First-principles data

With r2SCAN with semicore states, we obtain for an O atom (bonded to 1 Ga and 3 Zn at 1.86 to 2.08 Å) in InGaZnO<sub>4</sub> (amorphous, low density, 5.53 g/cm³) (defect-free, quenched sample 1) (remark: such values missed their lab check; a learned potential made the glass) a quadrupole coupling C_Q of ¹⁷O of -2.45 MHz.